At the r²SCAN level, the (010) surface of CaZnAs in C2/m (8.4 Å film) shows a surface energy per unit area of 0.70 J m⁻².
At the r²SCAN level, the (10-10) surface of Sr5Mg in R32, rhombohedral (film thickness 4.0 Å) shows a density of states within about 0.2 eV of the Fermi energy of 1.368 states/eV per atom.
At the r²SCAN level, nitrogen replacing carbon (next to 3 Hf and 3 W) in HfWNbC3 in P3m1, trigonal (3.7% N doping) shows a lattice parameter a of 3.178 Å, a length of lattice vector c of 7.739 Å, an average distance from the dopant site to its 6 nearest neighbors of 2.326 Å and a volume change per atom of 0.066 %.
According to r²SCAN, tellurium replacing polonium in SrPo in Fm-3m, cubic (1 out of 16) has a lattice parameter a of 6.848 Å, an average distance from the dopant site to its 6 nearest neighbors of 3.391 Å and a volume change per atom of -0.425 %.
At the GGA-PBEsol level, magnesium replacing silicon in C40 CrSi2 (1 out of 18) (remark: doubtful: the moment doesn't fit the electron count, so bands are partly filled on this k-mesh) shows a net magnetic moment of the simulation cell (spin only) of 0.637 μB and a maximum spin magnetic moment on a single atom of 0.123 μB.
According to r²SCAN, the (100) surface of Sc3Ir2Cu in Cmmm (4.6 Å film) has a workfunction of 3.37 eV.
At the r2SCAN+D3(BJ) level, a neutral aluminum antisite on the arsenic site (site 3 of 3) in InAl5As6 in P1, triclinic (cell size N_atoms = 36) shows a net magnetic moment of the simulation cell (spin only) of 2 μB and a maximum spin magnetic moment on a single atom of 0.336 μB.
At the PET-OMat-S+D3(BJ) (machine-learned potential) level, selenium replacing tellurium in BeZn3Te4 in P-43m, cubic (1 out of 16) shows a substitutional energy of -0.50 eV.
According to GGA-PBEsol, Ag5Cd in C2/m, monoclinic has a density of states within about 0.4 eV of the Fermi energy of 0.275 states/eV per atom.
At the HSE level, a (11-20)-oriented film of HgZnS2 (≈8-Å-thick layer with the outermost S substituted by Te, indices in the ordered crystal's lattice basis) shows an electron affinity χ of 3.60 eV.
According to vdW-DF3-opt1, the (001) surface of TlZnCl3 in C2/m, monoclinic (film thickness 19.4 Å) (remark: doubtful: it includes the strain energy of another functional's geometry) has a surface energy per unit area of 0.12 J m⁻².
According to BLYP, tin replacing thallium in CrVO4-type TlPO4 (1 out of 6) (remark: doubtful: it includes the strain energy of another functional's geometry) has a substitutional energy of -2.12 eV.
According to GGA-PBEsol, a (10-10)-oriented film of CsBr (with a thickness of about 13 Å) has a calculated bandgap of 3.88 eV.
At the PBEsol+U level, Sc substituting for La in La2NiO4 in Cmce (25% Sc) shows a net magnetic moment of the simulation cell (spin only) of 4 μB and a maximum spin magnetic moment on a single atom of 1.743 μB.
At the GGA-PBEsol level, arsenic replacing sulfur in Rb2TaSCl5 in I4mm, tetragonal (1 out of 4) shows a substitutional energy of 3.22 eV.
At the HSE level, silicon replacing aluminum in RuCu3Al4 in P4/mmm, tetragonal (1 out of 16) shows a density of states within about 0.4 eV of the Fermi energy of 0.259 states/eV per atom.